compound & space group & system & method & remark & result \\
\hline
Ni$_2$InSn$_3$ & P4$_2$/mcm, #132 & - & r²SCAN+rVV10 & - & V/N 19.5 Å³ per atom \\
Sc$_4$AgCu(110) surface & P4/mmm, #123 & d$_{slab}$ = 4.6 Å & PET-OMat-S (machine-learned potential) & - & E$_{surf}$ 0.95 J m-2 \\
RhCu & I41/amd & - & SevenNet-l3i5 (machine-learned potential) & - & C11 201.3 GPa; C12 223.4 GPa; C13 163.7 GPa; C33 215.3 GPa; C44 44.83 GPa \\
palmierite-type Ba$_3$Nb$_2$O$_8$ & - & - & LDA & doubtful: it includes the strain energy of another functional's geometry & ΔH$_f$ -3.31 eV/atom \\
Li$_2$Cu$_2$TiS$_4$ & I$\bar{4}$2m, #121 & - & r²SCAN & - & theoretical direct band gap 1.998 eV \\
Mg$_6$ZrS$_8$ & I4/mmm, #139 & P$_{S}$ defect (6-fold site), 1 out of 16 & HSE06 & doubtful: it includes the strain energy of another functional's geometry & substitution energy E$_{sub}$ 3.52 eV \\
Zr$_2$TaGe$_2$ & P4/mbm, #127 & - & r²SCAN+SOC & - & V/N 18.4 Å³ per atom \\
La3CeCo2Ni2N2 & Fmmm & - & PBEsol & - & average distance between Ce and its 2 nearest neighbours 2.433 angstrom \\